r²SCAN predicts that intermetallic Fe3Pd4 (C2/m) has a cell volume per atom of 13.9 Å^3/atom.

diffusion Monte Carlo on cohesion (with LDA's fixed nodes) gives BaSiP2O8 (C2/m) a diffusion Monte Carlo cohesive energy of 5.89 eV per atom.

HSE gives Al2PbSb2O7 (R32) a calculated min. direct gap of 4.61 eV.

G0W0 from r2SCAN predicts that Ba2CaMgAl2F14 (C2/c) has a calculated minimum direct gap minus fundamental gap from G0W0, excluding exciton binding of 0.00 eV.

r²SCAN gives sodium palladium hydride (NaPd3H2) (Cmmm) a cell volume per atom of 11.4 Å^3/atom.

r2SCAN+U gives pyrophanite (manganese metatitanate) a ΔEf of -2.84 eV per atom. When it is measured, the formation enthalpy is -1350.7 kJ/mol (pyrophanite, 298 K).

r²SCAN predicts that lanthanum copper iron oxide (La2CuFeO6) (R-3) has a cell volume per atom of 11.7 Å^3/atom.

r²SCAN predicts that yttrium hexaboride (YB6) (Pm-3m) has a total magnetic moment per atom of 0.00 μ_B/atom.

r²SCAN predicts that ScMgNb (P4/nmm) has a ΔEf of 0.00 eV per atom.

r²SCAN predicts that Na4LiF5 (Immm) has a total magnetic moment per atom of 0.00 μ_B/atom.

r²SCAN predicts that Mo2Ni3Ge (P63/mmc) (no spin) has a theoretical density of 9.86 g cm⁻³, a cohesive energy per atom of 5.02 eV per atom and a Fermi-level density of states of 1.041 per eV per atom.

r2SCAN, at 300 K with vibrations gives magnesium zirconium nitride (MgZrN2) (I4_1/amd) a r2SCAN volume at 300 K including vibrational effects of 11.58 Å^3/atom.